First-principles data

quadruple perovskite SrCu3Fe4O12 in Im-3, (100) surface, ending in 4 O over 4 Fe / DFT (r2SCAN) / work function: 6.02 eV
Cu2 Ge1 Hg1 Se3 Te1 in Cm, monoclinic, (111̄) facet, terminated by Se over Cu and Se / r2SCAN+rVV10 / work function: 5.66 eV
A15 V3As in Pm-3n, (100) surface, ending in V over V2As / DFT (r2SCAN) / work function: 3.67 eV
scandium gold silicide (ScAuSi) in P6̄m2, hexagonal, (101̄0) facet, terminated by half a layer of Sc over Si / DFT (r2SCAN) / work function: 2.97 eV
strontium rhodium gallium antimonide (Sr₂Rh₄GaSb₃) in P4̄m2, tetragonal, (001) facet, terminated by Sb over 2 Rh / DFT (r2SCAN) / work function: 4.31 eV
Ca-Ga-Al compound CaGa₂Al₂ in I4/mmm, tetragonal, (001) facet, terminated by half a layer of Ca over Ga / DFT (r2SCAN) / work function: 3.32 eV
Ba2 Sb1 Se5 Te1 in Cmc2₁, orthorhombic, (001) facet, terminated by half a layer of Se over Se and Sb / r2SCAN+rVV10 / work function: 5.50 eV
Pd-Zr-Ga compound Pd₂ZrGa in Fm3̄m, cubic, (100) facet, terminated by ZrGa over 2 Pd / DFT (r2SCAN) / work function: 3.63 eV
Ti3Rh2Pt in Cmmm, (010) surface, ending in TiPt over TiRh / DFT (r2SCAN) / work function: 4.27 eV
copper chromium tin sulfide (Cu₃Cr₈SnS₁₆) in R3m, rhombohedral, (0001) facet, terminated by Sn over 3 S / DFT (r2SCAN) / work function: 5.36 eV
scandium bismuth sulfide (Sc₄BiS₂) in Cmcm, orthorhombic, (130) facet, terminated by Bi over Sc / DFT (r2SCAN) / work function: 3.34 eV
scandium silicide (Sc₁₁Si₁₀) in I4/mmm, tetragonal, (001) facet, terminated by Sc₄Si₈ over 4 Sc / DFT (r2SCAN) / work function: 4.24 eV
Ti5S8 in C2/m, (20-1) surface, ending in half a plane of Ti over 4 S / DFT (r2SCAN) / work function: 4.05 eV
Sr-Au-Al compound SrAu₂Al₂ in P4/nmm, tetragonal, (001) facet, terminated by Al over 2 Au / DFT (r2SCAN) / work function: 4.25 eV
Sr-Pd-Bi compound SrPd₂Bi₂ in P2₁/m, monoclinic, (010) facet, terminated by SrPd₂Bi₂ over SrPd₂Bi₂ / r2SCAN+rVV10 / work function: 3.98 eV
TiPdGe in Pnma, (001) surface, ending in Pd over Ge / DFT (r2SCAN) / work function: 4.33 eV
lanthanum ruthenium silicide (LaRuSi₃) in I4mm, tetragonal, (101) facet, terminated by half a layer of La over Si / DFT (r2SCAN) / work function: 3.00 eV
zirconium niobium carbide (Zr₄NbC₅) in I4/mmm, tetragonal, (110) facet, terminated by Zr₄NbC₅ over Zr₄NbC₅ / DFT (r2SCAN) / work function: 3.69 eV
Ba2PtZn3 in Fmmm, (001) surface, ending in 2 Zn over Pt / DFT (r2SCAN) / work function: 3.78 eV
magnesium nickel silicide (Mg₂Ni₃Si) in R3̄m, rhombohedral, (0001) facet, terminated by half a layer of Si over Mg / DFT (r2SCAN) / work function: 3.72 eV
Li4Ba in P63/mmc, (10-10) surface, ending in 2 Ba over 4 Li / DFT (r2SCAN) / work function: 2.18 eV
barium cerium iron sulfide (BaCe₂FeS₅) in I4/mcm, tetragonal, (213) facet, terminated by BaFeS over Ce / DFT (r2SCAN) / work function: 3.39 eV
Ge1 S2 Sc4 in Cmcm, orthorhombic, (130) facet, terminated by ScGe over 2 Sc / DFT (r2SCAN) / work function: 3.46 eV
Ta2C in Pnnm, (100) surface, ending in C over 2 Ta / DFT (r2SCAN) / work function: 5.56 eV
titanium tantalum carbide (TiTa₃C₄) in Pm3̄m, cubic, (100) facet, terminated by TiTaC₂ over Ta₂C₂ / DFT (r2SCAN) / work function: 3.70 eV
orthorhombic antiperovskite Sr₃SiO, (010) facet, terminated by half a layer of Sr over SrSi / r2SCAN+rVV10 / work function: 2.36 eV
titanium phosphide (Ti₃P) in P4₂/n, tetragonal, (001) facet, terminated by Ti over Ti and TiP / DFT (r2SCAN) / work function: 3.17 eV
Sc-Ni-Sn compound ScNi₄Sn in F4̄3m, cubic, (100) facet, terminated by Sc over 2 Ni / DFT (r2SCAN) / work function: 3.25 eV
Sm-Au-Al compound SmAuAl in Pnma, orthorhombic, (001) facet, terminated by Sm over Au / DFT (r2SCAN) / work function: 3.16 eV
Ir-Au-Zn compound IrAu₄Zn₅ in P4/mmm, tetragonal, (001) facet, terminated by half a layer of Zn over Au, Zn, Au, Zn and Ir / DFT (r2SCAN) / work function: 4.27 eV
Al1 C2 Ge1 Ta4 in P6̄m2, hexagonal, (101̄1) facet, terminated by Ta over C / DFT (r2SCAN) / work function: 3.89 eV
Y-Pd compound Y₃Pd in Pnma, orthorhombic, (001) facet, terminated by Pd over Y / DFT (r2SCAN) / work function: 3.35 eV